Simulation summary

1. rhombohedral Ge3Si3N8 (R3), -0.8% biaxial strain in the (0001) plane: LDA unit-cell parameter a 9.266 angstrom, length of lattice vector c 5.760 angstrom, mass density 4.817 g/cc, average nearest-neighbour interatomic distance 1.752 angstrom, shortest Si–neighbor distance in the first coordination shell 1.722 angstrom, distance from silicon to the furthest atom in its first coordination sphere 1.769 angstrom
2. monoclinic AlB4N5 (Cm), at 8 GPa: rev-vdW-DF2 unit-cell parameter a 9.524 angstrom, lattice parameter b 2.587 angstrom, length of lattice vector c 8.047 angstrom, mass density 2.834 g/cc, average nearest-neighbour interatomic distance 1.462 angstrom, shortest Al–neighbor distance in the first coordination shell 1.724 angstrom